Calculated properties

According to GGA-PBEsol, tetragonal (P42/nmc) Hf0.5Zr0.5O2 with Si on 6.25% of the cation sites (clamped to the polar phase's (111) plane at +2% biaxial strain, in its own lowest orientation, one quasi-random Hf15Zr15Si2O64 cell) (remark: the same calculation in r2SCAN+rVV10 missed its lab check; the tetragonal cell is distorted, and is tetragonal only on average) has an average clamped static dielectric constant of 29.6, a static permittivity normal to the film at fixed strain, with its fourfold axis at about 55° to the film's normal of 26.4, an ε$_{min}$^S (static, smallest principal value) of 22.6, an intermediate principal value of the clamped static dielectric tensor of 29.6 and a highest principal static k value at fixed strain of 36.6.
According to r2SCAN meta-GGA, monoclinic (P21/c) ZrO$_{2}$ with La on 3.12% and Gd on 3.12% of cation sites and compensating vacancies on 1.56% of O sites (zero external stress, random alloy modelled by one Zr$_{30}$LaGdO$_{63}$ SQS) has an average clamped static dielectric constant of 20.6, an ε$_{min}$^S (static, smallest principal value) of 17.3, an intermediate principal value of the clamped static dielectric tensor of 21.7 and a highest principal static k value at fixed strain of 22.8.